## loss of one I atom from adsorbed CH<sub>3</sub>CH<sub>2</sub>I to the Rh(111) surface, leaving C<sub>2</sub>H<sub>5</sub>* and I*
RPBE//rev-vdW-DF2 results
reaction barrier measured from the adsorbed reactant: 0.54 eV
TS energy vs. gas-phase reactant: 0.22 eV

## wurtzite AlN containing 8.33 at.% indium relative to total cations, (0001) film, ε<sub>xx</sub> = ε<sub>yy</sub> = +1%, single SQS cell (Al<sub>44</sub>In<sub>4</sub>N<sub>48</sub>)
r2SCAN+rVV10 results
remark: the same calculation in HSE06 missed its lab check
theoretical bandgap energy (counting any defect levels): 3.85 eV

## rutile titanium dioxide (space group No. 136), silver at the titanium position, overall spin moment 1 μB when the defect charge is -2, 0 μB when it is -3
HISS results
remark: depends on the cell's size
configuration-coordinate difference ΔQ between the q = -2 and q = -3 equilibrium geometries: 1.74 amu^½ Å
maximum ionic displacement between the -2 and -3 charge states: 0.18 Å

## gallium nitride, titanium in an interstitial position, overall spin moment 1 μB when the defect charge is +3, 2 μB when it is +2
HISS results
remark: this method missed its lab check
ε(+2/+3) − E<sub>v</sub>: 2.13 eV
E<sub>c</sub> − ε(+2/+3): 1.93 eV

## substitutional Mg on the Hf site with a paired O vacancy at the 180° domain boundary on the (010) plane in polar Pca2₁ Hf<sub>0.5</sub>Zr<sub>0.5</sub>O<sub>2</sub>, tetragonal distortion in antiphase across a Pbca-like boundary, polar layers not offset, cation planes alternating along the c axis, net charge 0, pair at nonpolar parent coordinates (0, 0, 0) and (0.25, -0.25, 0.25), O site of coordination number 3, 53 Å² of boundary per pair, boundary motion with O traversing the cation plane
HSE06 on r2SCAN+rVV10 geometries results
remark: not checked against measurements
energy barrier for the domain wall to step through the defect in the easier direction: 1.021 eV
activation energy for the domain wall to step through the defect (harder direction): 1.098 eV
overall migration barrier of the domain wall past the defect in the easier direction: 1.065 eV
highest overall energy barrier for domain-wall motion past the defect in the harder direction: 1.098 eV
domain-wall propagation barrier in the absence of the defect, at equal wall area: 0.849 eV

## CH2 adsorbed on bare α-Al2O3(0001), coverage 0.73 per nm², intact
r2SCAN+rVV10 results
E<sub>def</sub>,surf: 0.91 eV
adsorbate contribution to the deformation energy: 0.19 eV
interaction energy (E<sub>int</sub>) of the distorted fragments, adsorbate and surface: -3.89 eV
non-local van der Waals contribution to the adsorption energy: -0.14 eV
change in vibrational zero-point energy (ZPE) due to adsorption: 0.27 eV
highest adsorbate harmonic frequency: 3177 cm-1

## Ir_2/SiO<sub>2</sub>(101) (α-cristobalite, 4.9 Si-H nm⁻²), lowest-energy configuration found, surface reaction allowed
r2SCAN+rVV10 results
remark: it reacts with the surface, and a lower structure may well be missing
shortest Ir-Ir internuclear distance in the cluster: 2.39 Å
d<sub>min</sub>(H_surf): 1.54 Å
cluster charge by Bader (QTAIM) partitioning: -1.09 e
net spin magnetisation of the cluster by Hirshfeld partitioning: 0.0 Bohr magnetons
cluster–support adhesion energy, E<sub>adh</sub> (gas-phase cluster fixed in the adsorbed geometry as reference, positive for binding): 5.64 eV

## wurtzite GaN containing 25 at.% yttrium relative to total cations, no applied stress, one SQS realization with cell contents Ga<sub>36</sub>Y<sub>12</sub>N<sub>48</sub>
r2SCAN+rVV10 results
remark: not checked against measurements
open-circuit longitudinal sound velocity along the c axis: 6.85 km s⁻¹

## 4H-SiC (P63mc) with As on 2.08% of the Si sites (1.0×10²¹ cm⁻³), periodic array of neutral dopants, site beside 4 C (quasi-cubic), at the undoped r2SCAN lattice, site symmetry 3m, no spin-orbit coupling
TASK on r2SCAN geometries results
remark: the same calculation in HSE06 missed its lab check; another form is close in energy, and other methods may prefer it
c-axis optical effective mass of the undoped host at the same electron density in the rigid-band approximation: 0.554 m_e
in-plane (⊥ c) electron optical mass for the rigid-band host at equal carrier concentration: 0.371 m_e

## Sc<sub>4</sub>BCl<sub>6</sub> (space group No. 55), r2SCAN-relaxed structure, c < a < b
LAK results
Sharvin conductance per unit area through the (001) plane: 0.246 ×10¹⁵ S/m²
Sharvin conductance per unit area through the (100) plane: 0.0360 ×10¹⁵ S/m²
Sharvin conductance per unit area through the (010) plane: 0.0386 ×10¹⁵ S/m²
Sharvin conductance per unit area through the (110) plane: 0.0410 ×10¹⁵ S/m²
Sharvin conductance per unit area through the (101) plane: 0.236 ×10¹⁵ S/m²
Sharvin conductance per unit area through the (011) plane: 0.237 ×10¹⁵ S/m²

## amorphous In-Ga-Zn oxide (In:Ga:Zn = 1:2:1), O atom (bonded to 4 Ga; to 3 Ga without the defect; 2.60 Å from the defect) at interstitial H (charge -1; as H on metal; nearest metals Zn at 1.7 Å, Ga at 1.9 Å, Ga at 2.5 Å, Ga at 2.8 Å and Zn at 3.1 Å)
DFT-r2SCAN results
remark: not checked against measurements; a learned potential made the glass; usually not the lowest form at this charge; includes a lasting rearrangement of the glass; without the cell's charged background, about 0.2 eV higher per unit of positive charge; with the core hole its sign may differ
initial-state O 1s core-level binding energy shift relative to the O average in the defect-free film: 0.18 eV
initial-state chemical shift of the O 1s XPS binding energy from the same atom's defect-free value: -0.15 eV

## gaseous AsHBr⁺, singlet, cation of: bromohydridoarsenic
ωB97X-D3(BJ) results
vibrational zero-point energy: 0.214 eV

## a free-standing (111) film of 4 cation layers cut from monoclinic (P21/c) HfO2, bare
HSE06 on r2SCAN+rVV10 geometries results
remark: not checked against measurements; the k-mesh can miss a band edge
E<sub>vac</sub> − E<sub>CBM</sub>(bulk) averaged over both faces: 2.42 eV

## H-terminated Si(110) (apart from the reaction site), band of the P-H stretch of PH2 bonded to Si (2 modes per cell) at the reacting site after the step PH3(g) → PH2* + H* (at two bonded surface atoms (bare Si and bare Si)), 1.3 nm² surface cell
r2SCAN+rVV10 results
remark: not checked against measurements; this method's intensities are noisy on Si and Ge, and weak ones by twofold or more; the product may have lower forms
per-cell infrared absorption intensity for light polarized normal to the surface: 0.8 km/mol

## InF3(01-12), reaction In* + 3 F* + 3 SiBr4(g) → In vacancy + InBr3(g) + 3 SiFBr3(g) at a top In atom (originally bonded to 6 F), 1.17 nm² cell
ωB97M-V//r2SCAN+rVV10 results
remark: r2SCAN+rVV10 missed its lab check on which materials etch
ΔE<sub>rxn</sub> per atom removed (overall reaction): 0.73 eV

## atomic O adsorbed on Ir(111) precovered with 1.9 (MeCp) per nm², supercell area of 1.61 nm²
RPBE//rev-vdW-DF2 results
remark: the same calculation in rev-vdW-DF2 missed its lab check on clean surfaces; the clean surface's cell may differ in width
shift in adsorption energy vs. the clean surface (positive if weaker): 0.11 eV

## bare Al(111), C atom (in CH3; bonded to 3 H, and to Al of the surface) of reacted InMe3 (split into C2H6In (on Al) and CH3 (on Al)), coverage 0.91 per nm²
PBEsol ΔSCF on r2SCAN+rVV10 geometries results
remark: not checked against measurements; other products may be lower
C 1s core-level shift relative to C bonded to 3 H and In in gas-phase InMe3, with the work function of the adsorbate-free surface added: -2.14 eV

## Al impurity at the Σ9 (221)[1-10] symmetric tilt grain boundary in face-centered cubic Cu, one impurity atom per 0.77 nm²
DFT-PBEsol results
remark: only its sign in r2SCAN was checked against measurements
solute-induced change in the work of separation per solute atom in the Rice-Wang model, lowest-energy site on either fracture surface (negative = embrittling): -0.12 eV

## gas-phase dissociative ionization e⁻ + WCl5(OiPr) → WCl5 + OiPr⁺ (rearranged) + 2 e⁻
r2SCAN-D4//ωB97X-D3(BJ) results
remark: not checked against measurements
thermochemical onset at 0 K: 8.77 eV

## reaction Ru(cyclo[CH2CHCHCHCHCH])* → Ru* + cyclo[CH2CHCHCHCHCH]* on Ru(0001) precovered with 9.8 O per nm², supercell area of 1.02 nm²
harmonic transition-state theory on optB88-vdW//rev-vdW-DF2 results
remark: the same calculation in rev-vdW-DF2 missed its lab check on clean surfaces' barriers; the layer rearranges into a higher form than its reference, and a lower one may exist; an adsorbed state may be short-lived; the barrier may be too high, as the path starts above the reactants' lowest state; DFT didn't follow the whole path
300 °C reverse rate constant per site at unit coverages, log10(k/s⁻¹): -3.7

## SiH<sub>3</sub>OC(CH<sub>3</sub>)(CHC(CH<sub>3</sub>)(O)) surface species on Pt(111)
optB88-vdW//rev-vdW-DF2 results
remark: the same calculation in rev-vdW-DF2 missed its lab check on binding energies; a lower, chelated state may have been missed
adsorption free energy in the harmonic approximation at 200 °C and 10 Pa: 0.08 eV
adsorption free energy in the harmonic approximation at 300 °C and 10 Pa: 0.36 eV
adsorption free energy in the harmonic approximation at 400 °C and 10 Pa: 0.64 eV

## Al-doped anatase TiO<sub>2</sub> with 2 Al substituting for Ti and 1 oxygen vacancy per 12 formula units, stress-free P1 structure, one SQS configuration
r2SCAN+rVV10 results
remark: not checked against measurements
avg. bond distance for Ti: 1.923 Å
minimum first-shell bond length R<sub>min</sub> of Ti: 1.751 Å
effective CN of Ti atoms: 5.5
maximum titanium offset with respect to its site in the ideal structure: 0.32 Å
avg. bond distance for Al: 1.868 Å
minimum first-shell bond length R<sub>min</sub> of Al: 1.770 Å

## hydroxylated m-ZrO<sub>2</sub>(-111) with 4.5 × 10¹⁴ bridging OH/cm², tetrakis(dimethylamido)hafnium adsorbed on a full inhibitor layer of aniline (bound by aniline + OH* → C6H6N* + H2O; 2.3 per nm²), 1.33 nm² periodic slab, gas held at 10 Pa
transition-state theory on optB88-vdW//r2SCAN+rVV10 results
remark: not checked against measurements; it binds more strongly between the inhibitors; rates may be too high at low temperature; with estimated vibrations
base-10 logarithm of the equilibrium fractional coverage of the intact adsorbate at 250 °C, without reactions: -4.2

## regular B-N bond near the interface of h-BN on monolayer WSe2, 1.9 Å into the h-BN from interface 1, total charge 0, reaction: among the atoms of B-N + H2, a step that breaks H-H and forms B-H and N-H
HSE06+D3(BJ) results
remark: one path at one site in one model; a more direct path may be much lower; may include a change elsewhere in the stack; not checked against measurements
ΔE<sub>TS</sub> vs. neutral site + H<sub>2</sub>(g): 2.97 eV

## 1.56 at.% As-substituted Ge (Fd-3m, impurity density 6.8×10²⁰ cm⁻³), periodic arrangement of neutral dopant atoms, undoped bulk r2SCAN cell dimensions, without spin-orbit coupling, E<sub>CBM</sub> evaluated at L
TASK on r2SCAN geometries results
remark: not checked against measurements; the band edge that is followed isn't the host's outermost in this method
theoretical energy gap of the pure host crystal: 0.785 eV

## ScPtSi (space group No. 62), after r2SCAN structural relaxation, unit cell with b < a < c
LAK + Boltzmann transport with a constant mean free path results
remark: the same calculation in r2SCAN missed its lab check; so anisotropic that a polycrystal's value can lie far from the mean
normal Hall coefficient at 295 K (low field along a, negative for n-type conduction): 3.75 ×10⁻¹⁰ m³/C
ordinary low-field Hall coefficient R<sub>H</sub> for B ∥ b at 295 K (negative for electrons): 2.68 ×10⁻¹⁰ m³/C
ordinary weak-field Hall coefficient at 295 K with the field along the c axis (negative for electron-like carriers): 3.01 ×10⁻¹⁰ m³/C
ordinary Hall effect (OHE) coefficient averaged over orientations at 295 K (weak field, negative for electrons): 3.15 ×10⁻¹⁰ m³/C

## Ru dissolved interstitially in a-Si:H with 10% H, charge q = +2, E<sub>F</sub> − E<sub>VBM</sub> = E<sub>g</sub>/2, mean of the per-cell minimum-energy sites
DFT-r2SCAN results
remark: not checked against measurements; a learned potential made the glass; charge or spin leaves the guest in some cells; the glass settled further in some cells
formation energy in the Ru-rich limit (bulk Ru reference): 0.57 eV
solution energy relative to a free Ru atom: -5.70 eV

## formation of SiH<sub>2</sub>Cl and SiH<sub>3</sub>Cl from SiH<sub>2</sub>Cl<sub>2</sub> and SiH<sub>3</sub> via gas-phase abstraction
ωB97X-D3(BJ) results
entropy change of the reaction at 298 K and 1 bar: 9.1 J/(mol K)
ΔZPE of reaction: 2.8 kJ mol⁻¹

## amorphous In-Ga-Zn oxide (In:Ga:Zn = 3:1:1), O atom (neighbours Ga at 1.81 Å (which has 4 O), In at 2.07 Å (5 O), In at 2.14 Å (6 O)), defect-free, quenched sample 2, 1 eV broadening, energy scale calibrated to ZnO's measured peak
LAK with a full core hole on r2SCAN geometries results
remark: such values missed their lab check; a learned potential made the glass
O K-edge onset energy (σ = 0.25 Mb): 532.05 eV
centre of gravity of the oxygen K-edge X-ray absorption spectrum over 528–548 eV: 538.55 eV
O K-edge XANES peak energy (peak 1 of 2): 534.1 eV
absorption peak position E<sub>peak</sub> at the O K edge (peak 2 of 2): 536.4 eV

## gaseous TeO, name: tellurium monoxide
ωB97M-V without VV10//ωB97X-D3(BJ) results
remark: not checked against measurements
α<sub>iso</sub> (static, electronic): 6.03 Å3

## NiAl (space group Pm-3m), P trapped at a vacancy of Al, P next to 8 Ni and 6 Al, including the vacancy's formation, P taken from PH3 with release of H2, removed Al referred to the pure element
DFT-r2SCAN results
remark: not checked against measurements
solution energy without ZPE correction: 1.20 eV
dissolution energy including zero-point vibrational energy: 1.00 eV

## reactant complex of the gas-phase oxidative addition RhCp(CO) + H2O → RhHCp(OH)(CO), spin multiplicity 1
ωB97X-D3(BJ) results
entropy difference ΔS vs. free reactants (298 K, 1 bar): -142.6 J/(mol K)
sum of Hirshfeld charges on the atoms of the first reactant: -0.18 e